Simulation summary

Calculations on the H<sub>i</sub>–Sn<sub>Hf</sub> complex in monoclinic HfO<sub>2</sub> (overall spin moment 0 μB when the defect charge is -1, 1 μB when it is -2, metastable arrangement when it is -1) with DD-r²SCAN (remark: one charge is never the lowest (negative U); the pair isn't bound at some charges; from an extrapolated curve; such barriers missed their lab check, and real ones can be far lower) yield a classical electron capture barrier at charge -1 from the configuration coordinate diagram of 0.00 eV and a Marcus electron-capture barrier, q = -1 of 0.01 eV. Calculations on the P<sub>C</sub>–Mg<sub>Si</sub> complex in 4H-SiC (on the quasi-cubic site of C and the quasi-cubic site of Si, net spin 3 μB at charge +2 and 2 μB at charge +1) with DD-r²SCAN (remark: the spin is unsure; such barriers missed their lab check, and real ones can be far lower) yield a classical h⁺ capture barrier (CCD curve crossing, q<sub>initial</sub> = +1) of 0.02 eV and a Marcus activation energy for hole capture by the defect in charge state +1 of 0.02 eV.